Calculated properties

Calculations on BaSrFe2O6 (Fm-3m, no. 225) with HSE06 (remark: without LO-TO splitting) yield a highest optical phonon frequency at Γ of 484 1/cm.

Calculations on Zn2GaAl2 (I4/mmm, no. 139) with HISS yield a N(E) within ~0.2 eV of EF of 0.261 states/eV per atom.

Calculations on MoPt2Au2 (P-3m1, no. 164) (+2% uniaxial strain along [1-100]) with HISS yield a V/N of 16.0 Å³/atom.

Calculations on Zr2AgGa (Pmm2) with HSE06 yield a calculated band gap of 0.00 eV.

Calculations on Sc2InY2N5 (I4mm, no. 107) with HSEsol yield a V/N of 12.7 Å³/atom.

With PBEsol, we obtain for Ti7InN2 (Fm-3m, no. 225) a VRH Poisson's ratio of 0.309, a longitudinal sound speed in the polycrystalline material of 6.968 km/s, a S-wave velocity of the polycrystalline material of 3.663 km/s and a Debye temperature derived from elastic moduli of 503.8 K.

With r2SCAN, we obtain for CaAuO2 (C2/m) (remark: without LO-TO splitting) a highest optical phonon frequency at Γ of 588 1/cm.

With optB88-vdW, we obtain for PtSeSO8 (Cm) a V/N of 13.7 Å³/atom.